Task: estimate the EAM (force field) result for the (111) facet of α-W (6.4 Å film).
Answer: surface energy 3.33 J/m2
Measurements on W (Im-3m) find a mean surface energy of 2.9 J/m² (crystal-vapor).

Q: What does DFT-PBE give for the (110) facet of TiRu2Al (#123) (8.5 Å film) (remark: doubtful: it includes the strain energy of another functional's geometry)?
A: The surface energy is 2.38 J/m2.

Q: What does PET-OMat-S (machine-learned potential) give for the (001) facet of BaS2 (#63) (6.0 Å film)?
A: The surface energy is 0.26 J/m2.

Q: What does SevenNet-0 (machine-learned potential) give for the (11-20) facet of CrN (#187) (5.4 Å film)?
A: The surface energy is 1.63 J/m2.

Task: estimate the AM05 result for the (110) facet of HfTiGe2Si2 (#22) (4.4 Å film) (remark: doubtful: it includes the strain energy of another functional's geometry).
Answer: surface energy 1.39 J/m2

Q: What does DFT-PBE give for the (001) facet of MgGeO3 (#12) (11.5 Å film)?
A: The surface energy is 1.21 J/m2.

Task: estimate the DFT-PBEsol result for the (111) surface of Rh (Fm-3m) (19.7 Å film).
Answer: surface energy 2.44 J/m2

Q: What does SevenNet-l3i5 (machine-learned potential) give for the (11-20) surface of TiMoN2 (P-6m2) (4.3 Å film)?
A: The surface energy is 2.18 J/m2.

Task: estimate the DFT-PBE result for the (11-20) facet of AuAg (#166) (7.3 Å film).
Answer: surface energy 0.90 J/m2

Q: What does PET-MAD-S 1.6 (machine-learned potential) give for the (010) facet of HfZrSi2 (#11) (5.7 Å film)?
A: The surface energy is 1.98 J/m2.

Task: estimate the DFT-PBEsol result for the (110) facet of RuCoPtNi (#99) (3.7 Å film).
Answer: surface energy 2.69 J/m2

Q: What does PET-OMat-S (machine-learned potential) give for the (001) facet of VNbSe4 (#14) (8.6 Å film)?
A: The surface energy is 0.51 J/m2.

Task: estimate the DFT-PBE result for the (11-20) facet of InAlAsP (#156) (4.1 Å film).
Answer: surface energy 0.48 J/m2

Task: estimate the RPBE result for the (001) facet of rock-salt HfC (9.3 Å film) (remark: doubtful: it includes the strain energy of another functional's geometry).
Answer: surface energy 1.66 J/m2
Measurements on HfC (phase not stated) find a mean surface energy of 1.825 J/m² (1773 K, multiphase equilibrium).

Task: estimate the DFT (LDA) result for the (11-20) facet of CuCrS2 (#160) (6.9 Å film) (remark: doubtful: it includes the strain energy of another functional's geometry).
Answer: surface energy 0.89 J/m2

Task: estimate the revPBE+D3(BJ) result for the (11-20) facet of rhombohedral LaGaO3 (#167) (8.4 Å film) (remark: doubtful: it includes the strain energy of another functional's geometry).
Answer: surface energy 1.46 J/m2

Q: What does SevenNet-l3i5 (machine-learned potential) give for the (100) facet of BaNiS2 (#129) (8.7 Å film)?
A: The surface energy is 0.42 J/m2.

Task: estimate the PBE+D3(BJ) result for the (11-20) surface of La2GaAlO6 (R-3) (8.1 Å film) (remark: doubtful: it includes the strain energy of another functional's geometry).
Answer: surface energy 1.52 J/m2

Task: estimate the PET-OMAD-S (machine-learned potential) result for the (0001) facet of hexagonal close-packed Pd (4.6 Å film).
Answer: surface energy 1.49 J/m2
When Pd (fcc, Fm-3m) is measured, the mean surface energy is 2.1 J/m².

Task: estimate the DFT-PBEsol result for the (110) facet of zinc-blende CuI (14.8 Å film).
Answer: surface energy 0.16 J/m2

Q: What does r²SCAN+D4 give for the (010) facet of monoclinic NaOH (10.1 Å film) (remark: doubtful: it includes the strain energy of another functional's geometry)?
A: The surface energy is 0.56 J/m2.

Q: What does PW91 give for the (010) surface of CuAl2 (Cmmm) (5.8 Å film) (remark: doubtful: it includes the strain energy of another functional's geometry)?
A: The surface energy is 1.02 J/m2.

Task: estimate the r²SCAN+rVV10 result for the (010) facet of In3GaP4 (#8) (6.1 Å film) (remark: doubtful: it includes the strain energy of another functional's geometry).
Answer: surface energy 0.90 J/m2

Task: estimate the revPBE result for the (001) facet of rock-salt ScN (#225) (6.8 Å film) (remark: doubtful: it includes the strain energy of another functional's geometry).
Answer: surface energy 1.05 J/m2

Task: estimate the DFT-PBE result for the (001) facet of Hf2TaC3 (#139) (6.9 Å film).
Answer: surface energy 1.69 J/m2

Task: estimate the DFT-PBE result for the (11-20) facet of CdZnSeTe (#160) (15.3 Å film).
Answer: surface energy 0.25 J/m2

Task: estimate the DFT-PBE result for the (100) facet of IrCo6 (#12) (8.2 Å film) (remark: doubtful: it includes the strain energy of another functional's geometry).
Answer: surface energy 2.55 J/m2

Q: What does PET-MAD-S 1.6 (machine-learned potential) give for the (100) surface of Pb3S2Se (C2/m) (6.4 Å film)?
A: The surface energy is 0.53 J/m2.

Task: estimate the SevenNet-l3i5 (machine-learned potential) result for the (110) surface of Mg2SnZnO4 (I4mm) (4.3 Å film).
Answer: surface energy 0.29 J/m2

Task: estimate the CHGNet 0.3.0 (machine-learned potential) result for the (100) facet of beta-tin-type InSb (#119) (8.7 Å film).
Answer: surface energy 0.13 J/m2

Task: estimate the r²SCAN+D3(BJ) result for the (010) facet of Zn2SiO4 (#55) (4.7 Å film).
Answer: surface energy 1.47 J/m2

Q: What does PET-OMAD-S (machine-learned potential) give for the (10-10) facet of Ta2Nb2BC (#164) (5.4 Å film)?
A: The surface energy is 2.48 J/m2.